With r²SCAN, we obtain for InPd4Sc3 (R-3m) an imaginary part of the interband dielectric function at 3 eV of 7.2 and an imaginary part of the interband dielectric function at 5 eV of 14.